Calculated properties

When a (110) slab of titanium iridium oxide Ti3IrO [Cmcm] (8.6 Å thick film) is calculated with r2SCAN meta-GGA (remark: doubtful: the cells may differ in a second way, such as a distortion that only some of them made, so their differences needn't come from the stated change), the work function is 3.09 eV.
We ran DFT-LDA on Zr3PtRhPdAlIn2 [Pm] (remark: doubtful: it includes the strain energy of another functional's geometry) and found that its formation energy is -0.82 eV/atom.
When a (010) slab of actinium lanthanum sulfide AcLaS4 [Cm] (7.7 Å thick film) is calculated with v2-sregTM, the electron affinity is 2.77 eV.
When a (100) slab of vanadium germanide V5Ge [Cmmm] (10.3 Å thick film) is calculated with HISS, the calculated band gap is 0.00 eV.
When Zn10S2TeSe7 [C2] (middle pair) is calculated with r2SCAN+SOC (remark: doubtful: it includes the strain energy of another functional's geometry), the interaction energy of the pair (negative for attraction) is -0.022 eV.
When Be_Al in C11b Cr2Al (with 11.1% beryllium) is calculated with OFR2, the density of states within about 0.4 eV of the Fermi level is 0.745 states/eV per atom.
When KTaO3 [Pm-3m] is calculated with vdW-DF-cx, the longitudinal speed of sound in a polycrystal is 7.323 km/s, the transverse speed of sound in a polycrystal is 4.309 km/s and the elastic Debye temperature is 608.0 K. Experiment gives it a Debye temperature of 594 K (cubic perovskite, from elastic constants, low-temperature limit).
When neutral P_Bi in Y3PBi2 [P-3m1] (24-atom supercell) is calculated with rMS-RPBEl, the density of states within about 0.4 eV of the Fermi level is 0.201 states/eV per atom.
When a film, in (010) orientation, of Ca-Pd-Au compound Ca2PdAu (~9 Å thick, indexed on the ordered crystal's axes, outermost Au replaced by Pt) is calculated with DFT-LDA, the density of states within about 0.2 eV of the Fermi level is 0.310 states/eV per atom.
When AlB2P3 [P63mc] is calculated with r2SCAN+D3(BJ), the calculated widest gap near the Fermi level is 0.340 eV and the calculated gap between filled and empty levels is 0.340 eV.
We ran HSE06 hybrid DFT on the sodium cadmium tin bromide Na2CdSnBr6 [R3] and found that its calculated widest gap near the Fermi level is 2.991 eV and its calculated gap between filled and empty levels is 2.991 eV.
When the Ti-Sn-Pb compound Ti6SnPb [F4132] is calculated with BEEF-vdW (remark: doubtful: it includes the strain energy of another functional's geometry), the formation energy is -0.14 eV/atom.
We ran r2SCAN meta-GGA on Hf8Ni4As3P [Cm] and found that its formation energy is -0.90 eV/atom.
When Cu2NiPd4 [C2/m] is calculated with MACE-MPA-0 (machine-learned potential), the transverse speed of sound in a polycrystal is 2.218 km/s and the elastic Debye temperature is 308.5 K.
When neutral V_Se (next to 2 Cu and 1 Se) in cesium copper selenide CsCuSe4 [P212121] (48-atom cell, μ_i = μ_i(pure element)) is calculated with PET-OMat-S (machine-learned potential), the formation energy is 0.60 eV.
We ran SevenNet-0 (machine-learned potential) on the Mn-Pt-Co-Ni compound MnPt4Co3Ni [Imm2] and found that its transverse speed of sound in a polycrystal is 1.900 km/s and its elastic Debye temperature is 268.7 K.
When Pb2CdS2Se [P1] is calculated with r2SCAN meta-GGA (remark: doubtful), the hole mass (harmonic mean over directions) is 0.526 m_e.
We ran N12 on the strontium calcium telluride SrCaTe4 [P4/nbm] and found that its volume is 32.0 Å³/atom.
When a (100) slab of Ni-Ag-Cu compound NiAgCu5 [I4mm] (5.3 Å thick film) is calculated with HSE06 hybrid DFT, the work function is 4.32 eV.
When Sb4As2SeS2 [C2/m] is calculated with GGA-PBEsol, the density of states within about 0.4 eV of the Fermi level is 0.207 states/eV per atom.
We ran HSE06 hybrid DFT on neutral Al_B in GaAlBN3 [Cmc21] (24-atom supercell) and found that its calculated widest gap near the Fermi level is 5.032 eV and its calculated gap between filled and empty levels is 5.032 eV.
We ran GGA-PBEsol on the (110) surface of HfTiCu [I4mm] (8.6 Å film) and found that its work function is 4.05 eV.
When neutral F_i in ferroelectric LiNbO3 [R3c] (40-atom supercell) is calculated with sX-LDA, the calculated gap between filled and empty levels is 3.000 eV, the net spin moment of the cell is 1 μB and the largest spin moment on one atom is 0.627 μB.
When Mo substituting for Ti in BaTiO3 [Amm2] (1 in 8) is calculated with r2SCAN meta-GGA (remark: doubtful), the largest spin moment on one atom is 1.036 μB.
We ran r2SCAN meta-GGA on Al_Ga in H3GaNF3 [C2] (1 out of 6) and found that its substitution energy is -3.51 eV.
When a (010) slab of yttrium scandium aluminum nitride Y3Sc2AlN6 [C2/m] (4.9 Å thick film) is calculated with HISS (remark: doubtful: it includes the strain energy of another functional's geometry), the surface energy is 2.98 J/m2.
We ran HSE06 hybrid DFT on Li_Ge in Ni2GeO4 [Fd-3m] (1 out of 4) and found that its calculated widest gap near the Fermi level is 1.735 eV, its calculated gap between filled and empty levels is 0.000 eV, its net spin moment of the cell is 13 μB and its largest spin moment on one atom is 1.697 μB.
When neutral V_F in lithium ruthenium fluoride LiRuF6 [P312] (24-atom supercell) is calculated with r2SCAN meta-GGA, the net spin moment of the cell is 8 μB and the largest spin moment on one atom is 2.153 μB.
We ran r2SCAN meta-GGA on a (11-20) slab of Ir-Co-Ag-Al compound IrCo2AgAl4 [R-3m] (10.4 Å thick film) and found that its density of states within about 0.2 eV of the Fermi level is 0.532 states/eV per atom.
We ran HSE06 hybrid DFT on the cadmium zinc selenide CdZn2Se3 [P3m1] and found that its calculated widest gap near the Fermi level is 1.915 eV and its calculated gap between filled and empty levels is 1.915 eV.
When neutral Vac_Ni in vanadium nickel phosphide VNiP [P-62m] (27-atom cell, μ_i = μ_i(pure element)) is calculated with DFT-LDA (remark: doubtful: it includes the strain energy of another functional's geometry), the formation energy is 1.53 eV.
We ran HSE06 hybrid DFT on the strontium iridium tin antimonide Sr2Ir4SnSb3 [P-4m2] and found that its density of states within about 0.4 eV of the Fermi level is 0.393 states/eV per atom.